DFT results

SrCaLu4O8 in Amm2, No. 38 | SevenNet-l3i5 (machine-learned potential) | E_f -3.42 eV atom⁻¹
CaAuF5 in P-1, No. 2 | r2SCAN | E_f -2.47 eV atom⁻¹
SrCaSb in I4/mmm, No. 139 | mBEEF (remark: doubtful: it includes the strain energy of another functional's geometry) | E_f -1.01 eV atom⁻¹
Fe2S3 in R-3c | r2SCAN | E_f -0.37 eV atom⁻¹
MgTiN2 in I-42d, No. 122 | MACE-MPA-0 (machine-learned potential) | E_f -1.29 eV atom⁻¹
Y2SeO6 in I-42m, No. 121 | rMS-RPBEl | E_f -2.16 eV atom⁻¹
Au3Ag2Zn in Cmmm, No. 65 | r2SCAN | E_f -0.12 eV atom⁻¹
MgPb3Sn2S6 in P3m1, No. 156 | HSE06 | E_f -0.61 eV atom⁻¹
ZrNbMo2N4 in P-3m1, No. 164 | MACE-MPA-0 (machine-learned potential) | E_f -0.76 eV atom⁻¹
LaClAt2 in R3m, No. 160 | r²SCAN+rVV10 | E_f -2.05 eV atom⁻¹
Zr4NbN5 in R-3m | rMS-RPBEl | E_f -1.48 eV atom⁻¹
Ta4Pt5 in I4/mmm, No. 139 | MS-PBEl (remark: doubtful: it includes the strain energy of another functional's geometry) | E_f -0.55 eV atom⁻¹
SiCP2 in Pmn2_1, No. 31 | rev-vdW-DF2 | E_f 0.37 eV atom⁻¹
TiTaMo5 in Fmm2 | r2SCAN | E_f -0.05 eV atom⁻¹
KGaPbS4 in I-4, No. 82 | vdW-DF-cx (remark: doubtful: it includes the strain energy of another functional's geometry) | E_f -0.65 eV atom⁻¹
TiWPtCu in Pm | r2SCAN | E_f -0.25 eV atom⁻¹
Mg2STe in Cm, No. 8 | SevenNet-l3i5 (machine-learned potential) | E_f -1.09 eV atom⁻¹
Tl2O2ClBr in Pmm2 | r²SCAN+D3(BJ) | E_f -0.86 eV atom⁻¹
Cd2SSe in P3m1 | PET-MAD-S 1.6 (machine-learned potential) | E_f -0.79 eV atom⁻¹
SrSc4Ga5 in P4/mmm | PET-OMAD-S (machine-learned potential) | E_f -0.57 eV atom⁻¹
Sr2ZrPtO6 in I4/m, No. 87 | N12 | E_f -2.38 eV atom⁻¹
La2RhCd4Ge2 in I4/mmm, No. 139 | HSE06 (remark: doubtful: it includes the strain energy of another functional's geometry) | E_f -0.51 eV atom⁻¹
Pt2TaTe6 in C2/m, No. 12 | r²SCAN+rVV10 | E_f -0.31 eV atom⁻¹
MgB2GeO6 in R-3, No. 148 | MACE-MPA-0 (machine-learned potential) | E_f -2.44 eV atom⁻¹